crystal	space group	case	theory	remark	result
slab model of the monoclinic ZrO2 (111) surface (P21/c, free-standing, 6 cation layers)	-	without passivation, 1 Si_Zr per 49 Å² cell, dopants in the first subsurface cation plane	PBEsol on r2SCAN+rVV10 geometries	not checked against measurements	solution energy (taking up α-cristobalite and giving off monoclinic ZrO2) 1.469 eV per Si; change on doping in the vacuum-level step (face near the dopants minus far face) -0.03 eV
the reaction AlH3(N(CH3)3)* → AlH3* + N(CH3)3* on Mo(110) precovered with 8.0 Cl per nm²	-	1.12 nm² cell	harmonic transition-state theory on r2SCAN+rVV10//rev-vdW-DF2	the same calculation in rev-vdW-DF2 missed its lab check on clean surfaces' barriers; the layer rearranges into a higher form than its reference, and a lower one may exist; it may split as it lands; the barrier may be too high, as the path starts above the reactants' lowest state; only an estimate, as no saddle converged; may be too fast, as any rise to the separated fragments isn't counted	log10 of the forward rate constant in s⁻¹ (200 °C) -9.5; log10 of the forward rate constant in s⁻¹ (300 °C) -5.3; log10 of the forward rate constant in s⁻¹ (400 °C) -2.3
La-doped polar orthorhombic ZrO2 (Pca2₁) with La on 6.25% of cation sites and charge-compensating vacancies on 1.56% of O sites	-	in-plane lattice fixed to the polar phase's (001) plane at +2% biaxial strain, most stable orientation of this phase, one Zr30La2O63 special quasirandom structure	r2SCAN+rVV10	-	volume per cation site 35.28 Å³; mean in-plane stress (positive if tensile) 5.0 GPa
Co5 cluster adsorbed on the clean (001) surface of monoclinic WO3	-	before reaction with the surface	r2SCAN+rVV10	this method missed its lab check; an atom lies within the surface; the flat form isn't level	energy of the heaped or upright form less the flat-lying form -0.14 eV
outward migration of atomic oxygen at the scandium-terminated (010) surface of ScSi	-	c < a < b setting, O overlayer of 5.2 nm⁻² (3/cell), least-bound adatom moving from its lowest-energy site at 2.15–4.3 Å depth to its lowest-energy site at ≤ 2.15 Å, the rest remaining on the surface	rev-vdW-DF2	not checked against measurements; metastable, as a structure with a displaced host atom lies lower; the saddle leads to a state with a displaced host atom	overall barrier (without zero-point energy) 0.83 eV
fluorinated monoclinic HfO2(001) with 7.6 × 10¹⁴ bridging F atoms/cm²	-	N atom (bonded to 2 C and Hf) of intact adsorbed HfCp(NMe2)3, adsorbate coverage of 0.95 per nm²	PBEsol ΔSCF on r2SCAN+rVV10 geometries	its lab check passed, but had no case like this; one of several forms of this termination; the surface is metastable, as it has a lower form	core-level N 1s binding energy (from the vacuum level of the adsorbate-free surface, calibrated to one measured line) 403.58 eV
bare AlN(10-10)	-	surface Al atom (bonded to 3 N, and to Ru of the adsorbate; 0.2 Å below the adsorbate-free surface's top heavy atom; one of 2 alike) beside adsorbed RuCp2 (with a ligand detached from its metal), coverage 1.08 per nm²	r2SCAN on r2SCAN+rVV10 geometries	partly dissociated, with a bond stretched by over 18%	Bader charge of Al (ground state) 2.37 e; Bader charge of Al (with the core hole, counting its charge) 2.48 e
cubic Cu	No. 225	vacancy-assisted calcium migration, substitutional on the Cu site, paired with V_Cu	r2SCAN	this method missed its lab check on differences between solutes	activation energy of diffusion with equilibrium vacancies 1.34 eV; activation energy of diffusion at a fixed vacancy concentration 0.18 eV
Si(100)-2×1 fully covered by Cl-Si-Si-Cl dimers	-	one impact of a neutral 25 eV Ne atom, θ = 0°, impact point 0.1 Å from the uppermost Si atom, impact parameter 0.75 Å to an Cl at +1.9 Å and 0.10 Å to an Si at 0 Å relative to the top, T_s = 0 K, depth positive below the highest host atom, negative above	r2SCAN molecular dynamics	one trajectory, not a mean	depth of the projectile (at 0.8 fs) -5.06 Å; depth of the projectile (at 5 fs) -4.41 Å; depth of the projectile (at 9.3 fs) -3.76 Å; depth of the projectile (at 13.9 fs) -3.13 Å; depth of the projectile (at 16.3 fs) -2.89 Å; depth of the projectile (at 20.5 fs) -2.63 Å
CoH(PF3)4* dissociation to Co(PF3)4* and H* on the Co/Si-terminated CoSi(100) surface with 14.1 preadsorbed Si atoms per nm²	-	lateral cell area: 1.56 nm²	harmonic transition-state theory on RPBE//rev-vdW-DF2	the surface itself rearranges; may be too fast, as any rise to the separated fragments isn't counted; the reactant is unbound in this method, so this means little	log10 of the forward rate constant in s⁻¹ (200 °C) 9.3; log10 of the forward rate constant in s⁻¹ (300 °C) 10.0; log10 of the forward rate constant in s⁻¹ (400 °C) 10.5
α-cristobalite SiO2(101) with 4.9 single silanols per nm²	-	gain peak (mostly the antisymmetric deformation of CH3 bonded to Si; the lower in wavenumber of 2 such) in the infrared difference spectrum (after less before, reacting groups only, field normal to the surface, 20 cm-1 line width) of the step O-H* + SiMe3(NMe2) → O-SiMe3* + HNMe2, 1.6 nm² cell	r2SCAN+rVV10	not checked against measurements; the product may have lower forms	infrared intensity gained (per cell, as that of one line of the same height) 2.4 km/mol
the reaction SiH3CH3* → CH3* + SiH3* on Si-terminated TaSi2(10-12) precovered with 7.9 CH3O per nm²	-	1.53 nm² cell	harmonic transition-state theory on r2SCAN+rVV10//rev-vdW-DF2	the same calculation in rev-vdW-DF2 missed its lab check on clean surfaces' barriers; the layer has a lower arrangement that the search missed; the barrier may be too high, as the path starts above the reactants' lowest state; the surface itself rearranges; counts from the reactant's rearranged layer; the top may be too high, as its layer is in a higher form than the reactant's; the search may have missed a lower arrangement of the layer; may include a further rebuilding of the surface	log10 of the reaction probability per collision from the gas (300 °C, if the layer doesn't block it) -34.0
H_i near the a-Al2O3/a-Si3N4 interface	-	2.4 Å from interface 2 in a-Si3N4, bonded to 1 N for q = +1 and to 1 Si for q = -1	TASK	one site in one model; one charge is only metastable; not converged with the cell's size; the same calculation in HSE06 missed its lab check	transition level above valence band of amorphous Si3N4 (0/-1) -0.09 eV
P vacancy with added H near the interface of Al2O3 on In-terminated InP(001)	-	2.0 Å from interface 1 into the InP, whose upper (001) face is cation-terminated and abuts Al2O3	r2SCAN	one site in one model; one charge is only metastable; includes a wider rearrangement of the stack; its depth differs with its charge; the same calculation in HSE06 missed its lab check	transition level above valence band of InP (0/-1) 1.14 eV; transition level above valence band of InP (-1/-2) 1.40 eV
reaction ZrBr* + H* → Zr* + HBr* on Al-terminated D023-ZrAl3(110)	-	-	RPBE//rev-vdW-DF2	this method puts whole depositions too far uphill	reaction energy (each species adsorbed separately) 2.61 eV
capacitor at V = 0 (film: wurtzite Zn0.67Mg0.33O (0001), both electrodes: VN (111) with V termination)	-	t = 8 cation layers, cation-ordered alloy (minority species in zigzag chains), VN (B1) strained to lattice-match the film, monodomain state	r2SCAN+rVV10	not checked against measurements; an electrode reconstructed; an interface reacted	out-of-plane strain in the film's middle (relative to the bulk at the same in-plane lattice) 0.5 %